Simulation summary

PET-MAD-S 1.6 (machine-learned potential) run on Ga1 Mo2 (#194) finished: bulk elastic modulus = 194 GPa
GFN1-xTB (tight binding) run on As2 Ga4 P1 Sb1 (#6) finished: bulk elastic modulus = 59 GPa